Calculated properties

Task: estimate the PBEsol result for Ba2AuN [R-3m].
Answer: elastic stiffness c33 81.67 GPa, elastic stiffness c44 25.95 GPa, Poisson's ratio from the Hill-averaged bulk and shear moduli 0.309, v_L (polycrystal) 3.014 km s⁻¹, polycrystalline shear wave velocity 1.584 km s⁻¹ and Debye temperature Θ_D from the average sound velocity 175.5 K

Q: What does vdW-DF3-opt2 give for wurtz-kesterite GeLi₂Se₄Zn (remark: doubtful: it includes the strain energy of another functional's geometry)?
A: The formation energy per atom is -0.81 eV atom⁻¹.